DFT results

Task: estimate the PET-OMat-S (machine-learned potential) result for Ta5Rh (Cmmm, No. 65).
Answer: softest optical mode frequency at q = 0 (negative if unstable) 91.62 1/cm

Q: What does PET-OMat-S (machine-learned potential) give for GeNb2GaSb2 (P-4m2, No. 115)?
A: The atomic volume is 19.5 Å^3/atom.

Task: estimate the vdW-DF-C09 result for CdHgS2 (R3m, No. 160).
Answer: atomic volume 25.4 Å^3/atom

Q: What does DFT (PBEsol) give for BeHgGe2P4 (I-4, No. 82)?
A: The E_form is -0.11 eV atom⁻¹.

Q: What does r2SCAN meta-GGA give for Ag2HgSiS3Se (Cm, No. 8)?
A: The conduction-band effective mass is 0.17 m_0.

Q: What does PET-OMat-S+D3(BJ) (machine-learned potential) give for MgHgTe2 (P-4m2, No. 115) (+1% isotropic strain within the (001) plane) (remark: without LO-TO splitting)?
A: The highest phonon wavenumber at q = 0 (without LO–TO splitting) is 252 1/cm.

Q: What does MACE-MPA-0+D3(BJ) (machine-learned potential) give for Ga2PAs (P3m1, No. 156) (remark: without LO-TO splitting)?
A: The highest phonon wavenumber at q = 0 (without LO–TO splitting) is 365 1/cm.

Task: estimate the SOGGA result for Al3P2Sb (I-4m2, No. 119) (+2% isotropic strain within the (001) plane).
Answer: atomic volume 23.3 Å^3/atom

Q: What does PET-OMat-S (machine-learned potential) give for Ta2PtGa3 (R-3m, No. 166) (cell parameters taken from Ta2PtCu3) (remark: without LO-TO splitting)?
A: The highest phonon wavenumber at q = 0 (without LO–TO splitting) is 399 1/cm.

Q: What does HSE06 hybrid DFT give for PtZn3 (P63/mmc)?
A: The compression modulus is 132 GPa.

Q: What does r2SCAN+D3(BJ)-ATM+SOC give for InAl2B2As5 (R3m) (remark: doubtful: it includes the strain energy of another functional's geometry)?
A: The E_form is -0.07 eV atom⁻¹.

Q: What does rSCAN give for Rb2HgGeSe4 (I-42m, No. 121) (-1.5% biaxial (100) strain at constant perpendicular cell length)?
A: The strain energy per atom is 3.137 meV/atom and the mean in-plane stress (negative in compression) is -1.019 GPa.